Computed values

Tl₂UO₂Cl₄ (C2/m)
functional: r2SCAN shifted to the HSE06 gap + SOC
onset of direct absorption at 1 per μm: 3.42 eV
calculated onset above band gap: 0.18 eV
onset of direct absorption at 10 per μm: 4.25 eV
direct absorption at 589 nm: 0.00 per μm
efficiency of an ideal solar cell 0.5 μm thick by direct absorption: 1.6 %

Na₂Cd(PO₄)F (Pnma)
functional: HSE
calculated least direct gap: 5.29 eV
calculated band gap with spin-orbit coupling: 4.96 eV

HfZrRh₂ (Amm2)
functional: r²SCAN
quadrupole coupling size (Zr): 18.1 MHz
highest NQR line (Zr): 5.01 MHz

Hf2Hg (I4/mmm)
functional: r²SCAN
reflectance (450 nm): 52 %
reflectance (550 nm): 48 %
reflectance (633 nm): 50 %
reflectance (650 nm): 50 %

PdBe₄Al (F-43m)
functional: r²SCAN
colour CIELAB (L*): 70
colour CIELAB (a*): -2
colour CIELAB (b*): -4
colour CIELAB (C*): 5

ScNi₄In (F-43m)
functional: r²SCAN
mean Bader charge (Sc): 1.56 e
mean Bader charge (Ni): -0.46 e
mean Bader charge (In): 0.28 e

LaAu₄Al₄ (P4₂/nmc)
functional: r²SCAN
states at Fermi level with spin-orbit coupling: 0.37 per eV per atom

Na₂ScPaSe₄ (P2/m)
functional: r²SCAN
formation energy: -1.7 eV per atom